First-principles data

HSE06 on r²SCAN geometries gives a primary knock-on nitrogen atom in AlN in P6₃mc (B4 (wurtzite) structure, knock-on atom with 4 bonds to Al, 192-atom box at 0 K, knock-on direction [-0.37 1 -0.63 0.32], 20° from aiming at a first neighbour, Al atom at forward distance 1.8 Å and lateral offset 0.7 Å, one simulation with 39.1 eV initial kinetic energy) (remark: not checked against measurements) an energy stored in the relaxed damage of 9.16 eV.

transition-state theory on r²SCAN+rVV10 gives the reaction GeH3SiH3(g) → GeH3* + SiH3* (dissociative adsorption) at two bonded surface atoms (bare Si and bare Si) on Si(110) with all other surface sites terminated by H (1.25 nm² surface cell) (remark: this method missed its lab check on barriers; a lower path may exist) a log10 of the rate constant of crossing the barrier in s⁻¹ (from the adsorbed state, 800 °C) of 9.3 and a log10 of the rate constant of crossing the barrier in s⁻¹ (from the adsorbed state, 1000 °C) of 9.8.

PBEsol gives cubic zinc-blende ZnO with 50% of the cations substituted by Cd (fully relaxed, single Zn₂₄Cd₂₄O₄₈ SQS) (remark: not checked against measurements) a lattice constant a of 4.790 Å.

PBEsol at r²SCAN's lattice predicts that a C-on-O substitution adjacent to H at an interstitial site in ferroelectric orthorhombic HfO₂ (charge -1, at a 4-fold site of O, C1 symmetry, local vibrational mode: the 2nd highest of 3, a bend or wag of H across its bond to C) has a harmonic wavenumber of 1006 cm-1.

r²SCAN ΔSCF on r²SCAN+rVV10 geometries predicts that a surface O atom (bonded to 2 Ti, and to Hf of the adsorbate; level with the adsorbate-free surface's top heavy atom; one of 2 alike) beside the adsorbed product of the step Hf(NMe2)4 → Hf(NMe2)3* + NMe2* on clean rutile TiO₂(110) (adsorbed at an areal density of 0.87/nm²) (remark: its lab check passed, but had no case like this; the product may have lower forms) has a core-level O 1s binding energy (from the vacuum level of the adsorbate-free surface, calibrated to one measured line) of 535.73 eV, a core-level O 1s binding-energy shift (relative to the substrate's own line) of -0.32 eV, an initial-state part of the O 1s shift (relative to the substrate's own line) of -0.43 eV and a final-state (screening) part of the O 1s shift (relative to the substrate's own line) of 0.11 eV.

RPBE predicts that the bcc Ta Σ11[11̄0](332) symmetric tilt GB (remark: not checked against measurements) has a work of separation of 3.89 J/m².

RPBE on rescaled r²SCAN geometries predicts that an excess hydrogen atom in a-Ru₅₀Ta₅₀ (single cell, lowest-energy site, Ta neighbors at 1.95, 1.97, 1.98 and 2.08 Å, no ZPE) (remark: the same calculation in r2SCAN missed its lab check on diffusion barriers; a learned potential made the glass) has a solution energy at the most stable site (per atom, from H2 gas) of -0.27 eV.

rev-vdW-DF2 gives the SiH₂SiH₂/TiSi₂(021) adsorption system (C49 phase, Si outermost layer, axes ordered a < c < b) a net Bader charge on the adsorbate of -0.28 e, a work function change on adsorption (one adsorbate per 1.36 nm²) of -0.38 eV and a highest harmonic wavenumber of the adsorbate of 2126 cm-1.

PBE0-D3(BJ)/SMD//B3LYP-D4 with no outer waters gives the aqueous conversion of [Mn(O2)(H2O)4]⁺ (distorted octahedral, quintet, ligand bound by 2 O) to [Mn(O2)(H2O)5]⁺ (pentagonal bipyramidal, quintet, ligand bound by 2 O) (balanced by liquid water; ligand, in any protonation state: peroxide) (remark: not checked against measurements; spin-contaminated) a standard Gibbs energy change at 25 °C of 14.6 kJ/mol.

HISS gives oxygen-vacancy–sulfur complex near the amorphous SiO₂/amorphous InGaZnO₄ interface (model no. 2) (within non-crystalline InGaZnO₄, 0.5 Å from interface no. 1) (remark: one site in one model; shallow levels aren't counted; includes a wider rearrangement of the stack) a stable charge with the Fermi level at the VBM of amorphous InGaZnO4 of 3 e and a stable charge with the Fermi level at the CBM of amorphous InGaZnO4 of 0.00 e.

BEEF-vdW on rescaled rev-vdW-DF2 geometries gives Si-doped Ir(111) (one substitutional dopant, site 2.2 Å below the surface) (remark: the same calculation in rev-vdW-DF2 missed its lab check on pure metals) a substitution energy (Si taken from solid Si, Ir returned to solid Ir) of -0.69 eV and a segregation energy (from the like site 4.4 Å deep, negative if this site is favored) of -0.45 eV.

PBEsol ΔSCF on r²SCAN+rVV10 geometries gives a surface Si atom (bonded to 4 N; 2.9 Å below the surface's top heavy atom; one of 9 alike) of β-Si₃N₄ (0001) with surface densities of 6.0 nm⁻² for NH₂ and 6.0 nm⁻² for NH (remark: its lab check passed, but had no case like this) a core-level Si 2p3/2 binding energy (from the vacuum level, calibrated to one measured line) of 104.59 eV.

ωB97X-D3(BJ) predicts that gaseous [(CuBr)2]⁻ (doublet, rearranged, anion of: copper monobromide dimer) has a zero-point energy of 0.054 eV.

HSE06 gives a B-on-Si substitution adjacent to F at an interstitial site in quartz (SiO₂) in P3₂21 (charge -1, spin 1/2, about C1 symmetry, nucleus: Si with 5 O at 1.64 to 1.84 Å, 1.84 Å from the atom with the most spin) (remark: the isotropic part lacks core polarization) an isotropic ²⁹Si hyperfine coupling a of 55.5 MHz and an axial ²⁹Si hyperfine coupling b (A∥ = a + 2b) of -2.07 MHz.

HSE06 on r²SCAN+rVV10 geometries gives rutile-structured TiO₂ with O-site S substitution (1 in 8 f.u.) (stress-free, space group Cm) (remark: not checked against measurements) a computed band gap of 2.7 eV.

LDA gives P42/nmc-phase Hf₀.₅Zr₀.₅O₂ whose cation sites are 6.25% Ba and whose O sites are 3.12% vacant, the vacancies compensating the dopant (-2% biaxial strain relative to the polar phase's (001) plane, lowest-energy orientation for this phase, one Hf₁₅Zr₁₅Ba₂O₆₂ SQS cell) (remark: not checked against measurements; the tetragonal cell is distorted, and is tetragonal only on average) a mean optical permittivity of 5.27.